Within DFT-r2SCAN, Ca2YZn2 in P4/mbm is found to have a Vzz(Ca) of -1.10 ×10²¹ V/m², a Ca quadrupolar asymmetry parameter ηQ of 0.42, an absolute value of the nuclear quadrupole coupling constant of calcium of 1.08 MHz, a highest zero-field quadrupole resonance frequency of the Ca nuclei of 0.228 MHz, a Vzz(Y) of 2.99 ×10²¹ V/m² and an Y quadrupolar asymmetry parameter ηQ of 0.00. Within r2SCAN shifted to the HSE06 gap, RuNa2TeO6 in #146 is found to have a refractive index perpendicular to the c axis at 589 nm of 2.82 and an index of refraction for c-polarized light (589 nm) of 1.94.